{"formula": "cubic La4PoTe3", "sg": "Pm-3m, No. 221", "case": "neutral polonium vacancy, 32-atom cell, from the pure elements", "xc": "PBEsol", "E_f [eV]": 3.29}
{"formula": "tetragonal Y4PtIn3", "sg": "P4/mmm, No. 123", "case": "(110)-oriented surface, 12.5 Å film", "xc": "r2SCAN+SOC", "average DOS within approximately ±0.2 eV of the Fermi level [states/eV per atom]": 0.640}
{"formula": "orthorhombic MgCdZn3Te5", "sg": "Imm2, No. 44", "case": "(010)-oriented surface, 8.8 Å film", "xc": "r2SCAN", "electron affinity (EA) [eV]": 3.32}
{"formula": "monoclinic BaCuCoF6", "sg": "C2, No. 5", "case": "neutral fluorine vacancy (site 3 of 3), 27-atom cell", "xc": "PBEsol", "total spin magnetic moment of the cell [Bohr magnetons]": 11, "largest single-site spin moment (m_max) [Bohr magnetons]": 2.736}
{"formula": "tetragonal YScRuAg", "sg": "P4mm, No. 99", "xc": "PET-OMat-S (machine-learned potential)", "arithmetic mean of the Voigt and Reuss shear moduli [GPa]": 34.21, "Hill Young's modulus E_H [GPa]": 90.36, "elastic constant C11 [GPa]": 163.6, "elastic constant C12 [GPa]": 47.60, "elastic constant C13 [GPa]": 63.47, "elastic constant C33 [GPa]": 96.51}
{"formula": "monoclinic TlHfSe2Cl", "sg": "P21/m, No. 11", "case": "antimony-on-selenium substitution (3-fold site), 1 in 16", "xc": "HSE06", "calculated largest energy gap near the Fermi level [eV]": 1.139, "calculated HOMO-LUMO energy gap ΔE_HL [eV]": 0.000}
{"formula": "Sr2GdO4", "sg": "Pbam", "case": "(100) surface, 9.2 Å film", "xc": "HISS", "magnetic moment per atom [μB/atom]": 0.86}
{"formula": "rhombohedral La3AlN", "sg": "R-3m, No. 166", "case": "arsenic-on-nitrogen substitution, 1 in 7", "xc": "optPBE-vdW", "average DOS within approximately ±0.4 eV of the Fermi level [states/eV per atom]": 0.630}
{"formula": "rhombohedral RuRh4", "sg": "R-3m, No. 166", "case": "(10-11)-oriented surface, 6.9 Å film", "xc": "r2SCAN+SOC", "surface energy σ [J m-2]": 2.68}
{"formula": "rhombohedral TlIn4I5", "sg": "R-3m, No. 166", "case": "neutral iodine vacancy (site 3 of 3), 30-atom cell, from the pure elements", "xc": "MS0", "remark": "doubtful: it includes the strain energy of another functional's geometry", "E_f [eV]": 2.76}
{"formula": "monoclinic Y4Sn3Si5", "sg": "C2, No. 5", "xc": "PBEsol", "calculated energy band gap [eV]": 0.00}
{"formula": "TiRu2IrCo4", "sg": "C2/m", "xc": "HISS", "average DOS within approximately ±0.4 eV of the Fermi level [states/eV per atom]": 0.619}
{"formula": "rhombohedral FeCuO3", "sg": "R-3, No. 148", "case": "(0001)-oriented surface, 13.6 Å film", "xc": "r2SCAN+rVV10", "remark": "not the ground state; doubtful: it includes the strain energy of another functional's geometry", "surface energy σ [J m-2]": 0.83}
{"formula": "monoclinic La2PdAl2", "sg": "C2/m, No. 12", "xc": "r2SCAN", "a-axis lattice constant [angstrom]": 10.89, "b [angstrom]": 4.736, "lattice parameter c [angstrom]": 10.30}
{"formula": "tetragonal La3Ti2N6", "sg": "I4/mmm, No. 139", "xc": "PBEsol", "remark": "without LO-TO splitting", "top zone-centre optical mode [cm^-1]": 708}
{"formula": "Ca2Pd3Ag", "sg": "P63/mmc", "case": "neutral Ag vacancy, 36-atom cell, from the pure elements", "xc": "PBEsol", "E_f [eV]": 1.14}
{"formula": "tetragonal Rh5PdSe8", "sg": "I-4m2, No. 119", "case": "neutral rhodium vacancy (4-fold site), 28-atom cell, from the pure elements", "xc": "HSE06", "remark": "doubtful: it includes the strain energy of another functional's geometry", "E_f [eV]": 0.94}
{"formula": "hexagonal MnNi3", "sg": "P63/mmc, No. 194", "case": "(0001)-oriented surface, 4.0 Å film", "xc": "HISS", "remark": "doubtful", "average DOS within approximately ±0.2 eV of the Fermi level [states/eV per atom]": 0.277, "spin polarization around the Fermi energy [%]": -9.89}
{"formula": "cubic V4CuTe8", "sg": "F-43m, No. 216", "xc": "PBEsol", "elastic constant C44 [GPa]": 23.22, "largest single-site spin moment (m_max) [Bohr magnetons]": 1.510, "ν_VRH": 0.318, "longitudinal sound velocity v_l (polycrystalline) [km/s]": 3.631, "S-wave velocity of the polycrystalline material [km/s]": 1.877, "Debye temperature from elastic wave velocities [K]": 217.6}
{"formula": "monoclinic YCuW2O8", "sg": "P2/c, No. 13", "case": "titanium-on-yttrium substitution, 1 in 4", "xc": "HSE06", "calculated largest energy gap near the Fermi level [eV]": 2.233, "calculated HOMO-LUMO energy gap ΔE_HL [eV]": 2.233, "total spin magnetic moment of the cell [Bohr magnetons]": 1, "largest single-site spin moment (m_max) [Bohr magnetons]": 0.770}
{"formula": "tetragonal Ti5Co4Al", "sg": "P4/mmm, No. 123", "xc": "MACE-MPA-0 (machine-learned potential)", "elastic constant C44 [GPa]": 57.61, "ν_VRH": 0.355, "longitudinal sound velocity v_l (polycrystalline) [km/s]": 6.031, "S-wave velocity of the polycrystalline material [km/s]": 2.862, "Debye temperature from elastic wave velocities [K]": 399.3}
{"formula": "CsSrBi", "sg": "P4/nmm", "case": "(101) surface, 9.6 Å film", "xc": "HSE06", "calculated energy band gap [eV]": 1.19}
{"formula": "trigonal SnSiTe3", "sg": "P-31m, No. 162", "case": "2D sheet, 2 layers", "xc": "r2SCAN+rVV10", "cleaving energy [J m-2]": 0.31}
{"formula": "Mg2Ir3Zn6", "case": "(100) film, about 9 Å thick (on the ordered crystal's own axes), with Cd for the outermost Mg", "xc": "HSE06", "average DOS within approximately ±0.2 eV of the Fermi level [states/eV per atom]": 0.339}